Computed values

We ran r2SCAN on Bi on N's site in V2N in P-31m (the lowest of the inequivalent sites) (remark: not checked against measurements) and found that its solution energy (against bulk Bi and N2) is 11.00 eV.
When the reaction ScCp2Cl* → Sc(cyclo[CCHCHCHCH])CpCl* + H* on Al/Sc-terminated Al3Sc(111) precovered with 10.3 H per nm² (2.03 nm² cell) is calculated with harmonic transition-state theory on optB88-vdW//rev-vdW-DF2 (remark: the same calculation in rev-vdW-DF2 missed its lab check on clean surfaces' barriers; may be too fast, as any rise to the separated fragments isn't counted), the log10 of the forward rate constant in s⁻¹ (200 °C) is 0.7, the log10 of the forward rate constant in s⁻¹ (300 °C) is 2.7 and the log10 of the forward rate constant in s⁻¹ (400 °C) is 4.2.
When Bi on the Mo site (Bi_Mo) in molybdenum phosphide in P6̄m2 (element-rich limits at μ_i = μ_i(pure element) or where a vacancy formation energy reaches zero, other compounds neglected) is calculated with optB86b-vdW on r²SCAN geometries (remark: not checked against measurements), the solution energy (Mo-rich, Bi from bulk Bi) is 5.79 eV and the solution energy (P-rich, Bi from bulk Bi) is 4.42 eV.
When the reaction CH2CCH2* → CH2CCH* + H* on Co(0001) is calculated with RPBE//rev-vdW-DF2 (remark: the program warned about an electronic state; the saddle is mainly another motion than the bond's breaking), the activation barrier from the adsorbed reactant is 0.29 eV.
When the Ti₅Si₃(0001) slab with one Hf atom substituted at the Si site 2.6 Å below its Si/Ti-terminated surface is calculated with rev-vdW-DF2, the height of Hf above the clean surface's top atoms is -2.52 Å, the displacement of Hf from the lattice site is 0.20 Å, the distance from Hf to the nearest Ti is 2.66 Å, the distance from Hf to the nearest Si is 2.79 Å, the Bader charge of Hf is -0.45 e and the largest displacement of a host atom is 0.26 Å.
When the arsenic dangling bond backed by two gallium atoms in the vicinity of the interface of Al₂O₃ with arsenic-terminated GaAs(001) (0.7 Å into the GaAs from interface 1, the upper As-terminated (001) face of GaAs against Al2O3, total charge 0, reaction: As-H + H′2 → As-H′ + HH′) is calculated with r²SCAN + harmonic transition-state theory (remark: one path at one site in one model; an end point may not be fully relaxed; more than one step, with one saddle converged; only H's modes are counted, with one too many at the saddle; no tunnelling; not checked against measurements), the kinetic isotope effect on the forward rate, hydrogen over deuterium (at 125 °C) is 2.2 and the kinetic isotope effect on the forward rate, hydrogen over deuterium (at 400 °C) is 1.4.
When a freestanding nanowire (growth direction [21̄1̄0], diameter 0.49 nm) of Pd₂Al₃ in P3̄m1 (longitudinal transport at 300 K, one 5-atom Al₃Pd₂ unit per period) is calculated with PBEsol + non-self-consistent spin-orbit coupling on rescaled r²SCAN geometries (remark: not checked against measurements; partly reconstructed from the ideal cut), the ballistic conductance (Fermi level shifted by -0.2 eV) is 2.94 G₀, the ballistic conductance (Fermi level shifted by -0.1 eV) is 3.00 G₀, the ballistic conductance (Fermi level shifted by +0.1 eV) is 2.99 G₀ and the ballistic conductance (Fermi level shifted by +0.2 eV) is 2.91 G₀.
We ran r2SCAN on Os on Al's site in PtAl2 in Fm-3m (rich limits set by the pure elements or spontaneous vacancies, ignoring other compounds) (remark: not checked against measurements) and found that its solution energy (Pt-rich, Os from bulk Os) is 1.25 eV and its solution energy (Al-rich, Os from bulk Os) is 2.70 eV.
When a Si dangling bond (backed by two Si and one O) with added NH2 near the interface of SiO2 on Si0.75Ge0.25(001) strained to Si (0.8 Å from interface 2 on the Si₀.₇₅Ge₀.₂₅ side) is calculated with r2SCAN (remark: one site in one model; the site was built around H, so may be tight; a lower structure may be missing; its depth differs with its charge; not checked against measurements), the binding energy (positive if bound) relative to a free NH2 radical (charge 0 before and after) is 3.15 eV, the binding energy (positive if bound) relative to a free NH2 radical (Fermi level at the VBM of Si0.75Ge0.25) is 3.09 eV, the binding energy (positive if bound) relative to a free NH2 radical (Fermi level at mid-gap of Si0.75Ge0.25) is 3.15 eV and the binding energy (positive if bound) relative to a free NH2 radical (Fermi level at the CBM of Si0.75Ge0.25) is 3.15 eV.
We ran TASK on r²SCAN geometries on MgZnO₂ (Pmc2₁) containing 6.6×10²⁰ cm⁻³ Ce dopants on Zn sites (Ce occupancy of 3.12% of the Zn sites) (periodically doped ordered alloy, neutral impurities, r2SCAN cell parameters from before doping, excluding SOC) (remark: the same calculation in HSE06 missed its lab check) and found that its Fermi level above the valence band edge is 4.415 eV, its rise of the absorption edge is 0.641 eV, its optical effective mass of the electrons is 0.505 m_e and its unscreened plasma energy is 1.34 eV.
When the aqueous [VO(NH₃)(OH)(H₂O)₃]⁺ ion (distorted O_h, 2S+1 = 2) is calculated with ωB97M-V/SMD//B3LYP-D4 with no outer waters, the spin population on V is 1.12.
We ran CCSD(T)//ωB97X-D3(BJ) on gaseous SiF2(OSiMe3) (name: difluoro(trimethylsiloxo)silicon) (remark: not checked against measurements) and found that its vertical ionization energy is 9.20 eV, its adiabatic ionization energy (the cation is rearranged) is 5.96 eV, its vertical electron affinity is 1.14 eV, its adiabatic electron affinity is 2.10 eV and its anion vertical detachment energy is 3.14 eV.